Q: What does r2SCAN give for tetragonal BaGa2PdZn (I-4m2, tetragonal)?
A: The width of the energy range where the principal components of Re ε differ in sign is 0.00 eV and the average interband contribution to Im(ε) in the 800–2500 nm range is 32.

Q: What does r2SCAN give for tetragonal Al5La2Zn3 (P-4m2, tetragonal)?
A: The width of the energy range where the principal components of Re ε differ in sign is 0.00 eV and the average interband contribution to Im(ε) in the 800–2500 nm range is 53.

Task: estimate the r2SCAN result for monoclinic In13Pd6Yb2 (C2/m, monoclinic).
Answer: width of the energy range where the principal components of Re ε differ in sign 0.00 eV and average interband contribution to Im(ε) in the 800–2500 nm range 52

Task: estimate the r2SCAN result for hexagonal PtSn2Zr6 (P-62m, hexagonal).
Answer: width of the energy range where the principal components of Re ε differ in sign 0.00 eV and average interband contribution to Im(ε) in the 800–2500 nm range 30

Task: estimate the r2SCAN result for monoclinic GaPtY2 (P2_1/m, monoclinic).
Answer: width of the energy range where the principal components of Re ε differ in sign 0.00 eV and average interband contribution to Im(ε) in the 800–2500 nm range 38

Task: estimate the r2SCAN result for trigonal IrMg7Pt2 (P3m1, trigonal).
Answer: width of the energy range where the principal components of Re ε differ in sign 0.00 eV and average interband contribution to Im(ε) in the 800–2500 nm range 33

Q: What does r2SCAN give for orthorhombic Ca8Pd2Rh3 (Cmmm, orthorhombic)?
A: The width of the energy range where the principal components of Re ε differ in sign is 0.00 eV and the average interband contribution to Im(ε) in the 800–2500 nm range is 30.

Task: estimate the r2SCAN result for rhombohedral As2BaNi4 (R-3m, rhombohedral).
Answer: width of the energy range where the principal components of Re ε differ in sign 0.00 eV and average interband contribution to Im(ε) in the 800–2500 nm range 29

Q: What does r2SCAN give for La2Pd4InGa3 (P-4m2)?
A: The width of the energy range where the principal components of Re ε differ in sign is 0.00 eV and the average interband contribution to Im(ε) in the 800–2500 nm range is 41.

Task: estimate the r2SCAN result for NiCu5In2 (P4/mmm).
Answer: width of the energy range where the principal components of Re ε differ in sign 0.00 eV and average interband contribution to Im(ε) in the 800–2500 nm range 13

Task: estimate the r2SCAN result for orthorhombic Ga4MgPt (Cmcm, orthorhombic).
Answer: width of the energy range where the principal components of Re ε differ in sign 0.00 eV and average interband contribution to Im(ε) in the 800–2500 nm range 57

Task: estimate the r2SCAN result for Ca2MgGa2 (C2/m).
Answer: width of the energy range where the principal components of Re ε differ in sign 0.00 eV and average interband contribution to Im(ε) in the 800–2500 nm range 26